Calculated properties

We ran DFT-r2SCAN on ScCoGa (space group P6̄2m) and found that its ωp is 2.05 eV, its root-mean-square Fermi velocity is 2.09 ×10⁵ m/s, its ρ0 × λ is 26.7 ×10⁻¹⁶ Ω m², its plasma frequency along the direction where it is lowest is 1.98 eV, its highest plasma frequency ωp in any direction is 2.18 eV and its ρ0λ along the best axis is 24.5 ×10⁻¹⁶ Ω m².